Simulation summary

| Compound | Symmetry | System | Functional | Formation energy of the defect with the Fermi level at mid-gap, under growth conditions that favour it [eV] |
|---|---|---|---|---|
| Al2CS | I-42d | Mg on the Al site | the study of a defect (r2SCAN, against HSE06's band edges) | 2.55 |